zinc blende CdS, P = 2 GPa; PBE; C44: 24.44 GPa; isotropic Poisson ratio (VRH): 0.381; longitudinal acoustic velocity (polycrystalline average): 4.204 km/s; transverse sound velocity vt of the polycrystalline aggregate: 1.843 km/s; Debye temperature (elastic): 211.2 K [observed: CdS (P63mc) at ambient pressure: longitudinal speed of sound = 4.5 km/s (single crystal, 300 K, piezoelectrically active mode), transverse speed of sound = 1.79 km/s, Debye temperature = 215 K (from elastic constants, low-temperature limit, T = 0); CdS (hexagonal, P63mc) at ambient pressure: Poisson's ratio = 0.38 (polycrystal, 293 K)]
Bi2O2S (space group #164); PET-OMAD-S (machine-learned potential); C44: 57.41 GPa; isotropic Poisson ratio (VRH): 0.324; longitudinal acoustic velocity (polycrystalline average): 4.214 km/s; transverse sound velocity vt of the polycrystalline aggregate: 2.153 km/s; Debye temperature (elastic): 273.3 K
ZrCu2In (space group Fm-3m); PBEsol; C44: 78.79 GPa; isotropic Poisson ratio (VRH): 0.316; longitudinal acoustic velocity (polycrystalline average): 4.890 km/s; transverse sound velocity vt of the polycrystalline aggregate: 2.538 km/s; Debye temperature (elastic): 335.7 K
Au2AgSn (space group P-6m2); PBEsol; C44: 27.57 GPa
half-Heusler GeNiTi; PBEsol; C44: 99.96 GPa; isotropic Poisson ratio (VRH): 0.262; longitudinal acoustic velocity (polycrystalline average): 6.422 km/s; transverse sound velocity vt of the polycrystalline aggregate: 3.645 km/s; Debye temperature (elastic): 494.0 K
Cu2Ir (space group #139); PET-OMat-S (machine-learned potential); C44: 106.5 GPa; isotropic Poisson ratio (VRH): 0.345; longitudinal acoustic velocity (polycrystalline average): 4.568 km/s; transverse sound velocity vt of the polycrystalline aggregate: 2.219 km/s; Debye temperature (elastic): 316.9 K
Al2IrNb (space group #123); PET-MAD-S 1.6 (machine-learned potential); C44: 105.1 GPa; isotropic Poisson ratio (VRH): 0.362; longitudinal acoustic velocity (polycrystalline average): 5.236 km/s; transverse sound velocity vt of the polycrystalline aggregate: 2.436 km/s; Debye temperature (elastic): 330.6 K
AlInNSb (space group #160); SevenNet-l3i5 (machine-learned potential); C44: 16.00 GPa; isotropic Poisson ratio (VRH): 0.392; longitudinal acoustic velocity (polycrystalline average): 3.987 km/s; transverse sound velocity vt of the polycrystalline aggregate: 1.678 km/s; Debye temperature (elastic): 200.8 K